Zr2N2Se [P63/mmc] by HSE06 → theoretical smallest valence-to-conduction band separation at the same k-point 2.49 eV, theoretical SOC-corrected band gap 1.13 eV
Sm3GaO6 [Cmc21] by HSE06 (remark: 4f levels left out) → theoretical smallest valence-to-conduction band separation at the same k-point 5.50 eV
K2NiF4-type Ca2GeO4 [I4/mmm] by HSE06 → theoretical smallest valence-to-conduction band separation at the same k-point 5.61 eV
Ca2BiVO6 [No. 36] by HSE06 → theoretical smallest valence-to-conduction band separation at the same k-point 4.21 eV, theoretical SOC-corrected band gap 4.03 eV
Ca2SbH [No. 129] by HSE06 → theoretical smallest valence-to-conduction band separation at the same k-point 1.84 eV
ZrSeS [No. 156] by HSE06 → theoretical smallest valence-to-conduction band separation at the same k-point 2.05 eV
Ti2WO6 [P21/c] by HSE06 → theoretical smallest valence-to-conduction band separation at the same k-point 0.42 eV, theoretical SOC-corrected band gap 0.41 eV
Zn7Mo6O24 [No. 2] by r2SCANh → theoretical smallest valence-to-conduction band separation at the same k-point 1.44 eV, theoretical SOC-corrected band gap 1.37 eV, mass density 4.64 g/cm3, formation energy with respect to competing phases 65 meV per atom